DFT results

| crystal | symmetry | case | theory | remark | electron effective mass [m_e] |
|---|---|---|---|---|---|
| Al3InO6 | R3, no. 146 | - | PBE+D3 | - | 0.36 |
| Mg2LiNaF6 | Amm2, no. 38 | under 10 GPa | MS2 | - | 0.57 |
| Sn3SiO8 | C2/m, no. 12 | - | GLLB-SC | - | 0.29 |
| MoW3S8 | Imm2, no. 44 | under biaxial strain of -0.8% in the (010) plane | GFN1-xTB (tight binding) | doubtful | 1.30 |
| Ti3HfO8 | Cmmm, no. 65 | under biaxial strain of -1.5% in the (010) plane | PBE | doubtful | 1.02 |
| Sr2NF (strontium nitride fluoride) | R-3m, no. 166 | - | PBE+D2 | - | 0.33 |
| Mg5ZnO6 | P31m | +3% biaxial strain in the (10-10) plane, other dimensions held | PBEsol | - | 0.31 |
| Cd2ZnTe3 | Imm2 | - | LDA | - | 0.06 |